## gas-phase dissociative electron attachment e⁻ + ZrCpH2 → ZrH2 + Cp⁻
r2SCAN-D4//ωB97X-D3(BJ) results
remark: not checked against measurements
thermodynamic energy threshold E_thr at 0 K: 2.77 eV

## gas-phase dissociative electron attachment e⁻ + Mo(NtBu)2(OH)2 → Mo(NtBu)(OH)2⁻ + NtBu
PBE0-D3(BJ)//ωB97X-D3(BJ) results
remark: not checked against measurements
thermodynamic energy threshold E_thr at 0 K: 3.69 eV

## process ClOF(g) + e⁻ → ClF(g) + O⁺(g) + 2e⁻
CCSD(T)//ωB97X-D3(BJ) results
remark: not checked against measurements
thermodynamic energy threshold E_thr at 0 K: 15.12 eV

## gas-phase dissociative electron attachment e⁻ + YH(OMe)2 → YH(OMe)⁻ + OCH3
ωB97M-V//ωB97X-D3(BJ) results
remark: not checked against measurements
thermodynamic energy threshold E_thr at 0 K: 4.18 eV

## gas-phase dissociative ionization e⁻ + TiCl3(StBu) → TiCl3⁺ + StBu + 2 e⁻
B2GP-PLYP-D3(BJ)//ωB97X-D3(BJ) results
remark: not checked against measurements
thermodynamic energy threshold E_thr at 0 K: 11.82 eV

## dipolar dissociation (DD) channel e⁻ + Nb(O)H3 → O⁻ + [NbH3]⁺ + e⁻ (gas phase)
r2SCAN-D4//ωB97X-D3(BJ) results
remark: not checked against measurements
thermodynamic energy threshold E_thr at 0 K: 14.67 eV

## the gas-phase dissociative electron attachment e⁻ + RuOBr4 → RuBr4 + O⁻
PBE0-D3(BJ)//ωB97X-D3(BJ) results
remark: not checked against measurements
thermodynamic energy threshold E_thr at 0 K: 1.78 eV

## gas-phase dissociative electron attachment e⁻ + GeMe3(CF3) → GeMe3⁻ + CF3
PBE0-D3(BJ)//ωB97X-D3(BJ) results
remark: not checked against measurements
thermodynamic energy threshold E_thr at 0 K: 2.27 eV

## gas-phase dissociative ionization e⁻ + Sn(SiMe3)Cl3 → SnCl3⁺ + SiMe3 + 2 e⁻
B2GP-PLYP-D3(BJ)//ωB97X-D3(BJ) results
remark: not checked against measurements
thermodynamic energy threshold E_thr at 0 K: 11.87 eV

## the gas-phase dissociative ionization e⁻ + NbO(OMe)2 → Nb(OMe)2⁺ + O + 2 e⁻
r2SCAN-D4//ωB97X-D3(BJ) results
remark: not checked against measurements
thermodynamic energy threshold E_thr at 0 K: 14.27 eV

## gas-phase dissociative ionization e⁻ + AlH(nPr) → AlH + nPr⁺ (rearranged) + 2 e⁻
ωB97M-V//ωB97X-D3(BJ) results
remark: not checked against measurements
thermodynamic energy threshold E_thr at 0 K: 8.71 eV

## the gas-phase dissociative ionization e⁻ + AsH(NMe2) → AsH + NMe2⁺ + 2 e⁻
r2SCAN-D4//ωB97X-D3(BJ) results
remark: not checked against measurements; a ground state's spin is unsure; the ion is taken intact, though it has a lower isomer
thermodynamic energy threshold E_thr at 0 K: 10.83 eV

## gas-phase electron–ReCl4 collision process yielding the ReCl3⁺ fragment ion, a neutral Cl atom and 2 free electrons
CCSD(T)//ωB97X-D3(BJ) results
remark: not checked against measurements
thermodynamic energy threshold E_thr at 0 K: 11.43 eV

## gas-phase dissociative ionization e⁻ + AlMe(NMe2)2 → AlMe(NMe2)⁺ + NMe2 + 2 e⁻
ωB97M-V//ωB97X-D3(BJ) results
remark: not checked against measurements
thermodynamic energy threshold E_thr at 0 K: 10.12 eV

## the gas-phase dissociative ionization e⁻ + B(SH) → B⁺ + SH + 2 e⁻
ωB97M-V//ωB97X-D3(BJ) results
remark: not checked against measurements
thermodynamic energy threshold E_thr at 0 K: 12.43 eV

## OsBr2⁻ + Br dissociation channel of electron attachment to an isolated OsBr3 molecule
B2GP-PLYP-D3(BJ)//ωB97X-D3(BJ) results
remark: not checked against measurements
thermodynamic energy threshold E_thr at 0 K: -0.14 eV